Calculated properties

RaMnO2Br (Cmcm) by r²SCAN+U shifted to the HSE06 gap → refractive index at 589 nm (along a) 1.88, refractive index at 589 nm (along b) 1.76, refractive index at 589 nm (along c) 1.94